Simulation summary

crystal  symmetry  case  method  result
fcc RuH  -  (110) surface plane, 9.8 Å thin film  GGA-PBEsol  work function 4.54 eV
CrGe2F6  P-1, no. 2  nanosheet, 1L nanosheet  rVV10  mean electron mass 2.70 electron masses
ScSbSe3  P21/m, no. 11  -  PET-OMAD-S+D3(BJ) (machine-learned potential)  shear modulus (Hill average) 11.94 GPa; Young's modulus (Hill average) 32.27 GPa; Poisson's ratio (Hill average) 0.352
KLaHf2O6  C2/m, no. 12  -  r²SCAN  volume 18.7 Å³ per atom